DFT results

At the GGA-PBEsol level, tetragonal MgZnO2 (#115) (at 8 GPa) shows a dilatation ΔV/V of -5.250 %.
At the PBE+D3(BJ) level, Sn2PtS4Se2 (P3m1) (at 1 GPa) shows a dilatation ΔV/V of -2.864 %.